DFT results

Task: estimate the r2SCAN meta-GGA result for Au$_{4}$InGe (C2/m).
Answer: average volume per atom 20.1 Å³/atom

Q: What does r²SCAN+rVV10 give for RbKNpBr$_{6}$ (P$\bar{3}$1c)?
A: The E$_{f}$ is -1.81 eV per atom.

Q: What does HSE06 hybrid DFT give for Na$_{3}$ScNp$_{2}$Se$_{6}$ (C2/m)?
A: The calculated minimum direct energy gap is 1.70 eV.

Task: estimate the r²SCAN+rVV10 shifted to the HSE06 gap result for RbKVSeS$_{2}$ (C2/m).
Answer: calculated onset–gap separation (E$_{onset}$ − E$_{gap}$) 0.16 eV, direct absorption onset at α = 10 μm⁻¹ 3.33 eV, α$_{direct}$ at λ = 589 nm 0.00 per μm and maximum theoretical PV efficiency for a 0.5-micrometer-thick absorber (direct absorption only) 14.5 %

Q: What does HSE06 hybrid DFT give for GeSi15 (P-1)?
A: The calculated SOC-corrected band gap is 1.10 eV.

Q: What does HSE06 hybrid DFT give for NiPtO$_{4}$ (Cmmm)?
A: The largest magnitude of the magnetisation integrated over one Ni-centred atomic sphere is 1.53 μ_B, the largest magnitude of the magnetisation integrated over one Pt-centred atomic sphere is 0.44 μ_B and the largest magnitude of the magnetisation integrated over one O-centred atomic sphere is 0.39 μ_B.

Q: What does r²SCAN+U give for Ca$_{4}$Ti$_{4}$O$_{11}$ (P1)?
A: The m$_{e}$* is 1.00 m_0.

Task: estimate the r²SCAN+U result for NiFe$_{2}$(PO$_{4}$)$_{3}$ (R$\bar{3}$c).
Answer: average volume per atom 11.9 Å³/atom

Task: estimate the r2SCAN meta-GGA result for YPd$_{3}$Cu$_{8}$ (P3m1).
Answer: density of states at the Fermi energy 0.38 per eV per atom

Task: estimate the r2SCAN meta-GGA result for HfSrSi2O7 (No. 14).
Answer: m$_{e}$* 0.49 m_0

Task: estimate the r2SCAN meta-GGA result for YZr$_{4}$Rh$_{5}$ (P4/mmm).
Answer: main component V$_{zz}$ of the EFG tensor at Y -7.93 ×10²¹ V/m² and Y-site field-gradient asymmetry parameter 0.00

Task: estimate the r2SCAN meta-GGA result for Hf$_{4}$ZrRh$_{5}$ (P4/mmm).
Answer: optical reflectivity R at 450 nm 32 %, optical reflectivity R at 550 nm 38 %, optical reflectivity R at 633 nm 55 % and optical reflectivity R at 650 nm 56 %

Q: What does HSE06 hybrid DFT give for TbTmS2Br2 (Pmm2) (remark: 4f levels left out)?
A: The calculated minimum direct energy gap is 3.75 eV.

Q: What does r2SCAN meta-GGA give for Zr3PdPt2ZnGa2 (Amm2)?
A: The ħω_p (intraband, unscreened) is 3.28 eV, the minimum Drude plasma frequency over polarization directions is 1.07 eV, the lowest volume plasmon energy E$_{p}$ is 15.14 eV, the absorptance averaged over the solar spectrum in the opaque limit is 45 %, the VLT (10 nm film) is 17 % and the spectral extent of optical hyperbolicity is 0.53 eV.

Task: estimate the HSE06 hybrid DFT result for FeTiSbO$_{6}$ (P4$_{2}$nm).
Answer: largest magnitude of the magnetisation integrated over one Fe-centred atomic sphere 4.08 μ_B

Q: What does r²SCAN+rVV10 give for Rb$_{2}$KGaAs$_{2}$ (Ibam)?
A: The average volume per atom is 32.2 Å³/atom.

Q: What does r²SCAN shifted to the HSE06 gap give for BaSrAg2H6 (C2/c)?
A: The refractive index n (λ → ∞) is 2.33, the ε$_{∞}$ is 5.43, the refractive index at 589 nm is 2.58, the long-wavelength birefringence is 0.185, the birefringence Δn at 589 nm is 0.600 and the direct absorption onset at α = 1 μm⁻¹ is 1.50 eV.

Task: estimate the r2SCAN meta-GGA result for CaIr$_{4}$Si$_{3}$ (P4/mmm).
Answer: single-crystal elastic constant C11 314 GPa, single-crystal elastic constant C12 174 GPa, single-crystal elastic constant C13 104 GPa, single-crystal elastic constant C33 285 GPa, single-crystal elastic constant C44 67.3 GPa and single-crystal elastic constant C66 162 GPa

Q: What does r2SCAN meta-GGA give for CrFeNi$_{2}$ (P4/mmm)?
A: The net magnetization is 0.03 Bohr magnetons per atom.

Q: What does r²SCAN+rVV10 give for Pu$_{2}$Br$_{5}$ (P2$_{1}$/m)?
A: The ω$_{p}$ is 0.41 eV, the root mean square (RMS) electron velocity on the Fermi surface is 0.47 ×10⁵ m/s, the ρ$_{0}$ × λ is 160 ×10⁻¹⁶ Ω m², the minimum plasma frequency is 0.10 eV, the largest principal plasma frequency is 0.61 eV and the product of bulk resistivity and mean free path (ρ$_{0λ}$) along the optimal axis is 80.6 ×10⁻¹⁶ Ω m².

Q: What does r2SCAN meta-GGA give for Ag$_{3}$Te (I4/mmm)?
A: The ⟨V$_{Bader}$⟩(Ag) is 18.7 Å3 and the ⟨V$_{Bader}$⟩(Te) is 26.6 Å3.

Task: estimate the r2SCAN meta-GGA result for La$_{3}$Rh$_{4}$Sn$_{4}$ (I$\bar{4}$3m).
Answer: saturation magnetisation μ_0M_s 0.050 T and spin polarization at E$_{F}$ 71 %

Task: estimate the r2SCAN meta-GGA result for EuAu (Pnma) (remark: metallic, and in good metals electrons carry most of the heat).
Answer: B/G ratio 2.51, longitudinal wave velocity 2.73 km s⁻¹, shear sound velocity 1.39 km s⁻¹, average sound velocity 1.56 km s⁻¹, θ$_{D}$ 155 K and amorphous limit of the lattice thermal conductivity 0.34 W m⁻¹ K⁻¹

Task: estimate the r2SCAN meta-GGA result for Ti$_{5}$MoPt$_{2}$ (I4/mmm).
Answer: K$_{0}$ 171 GPa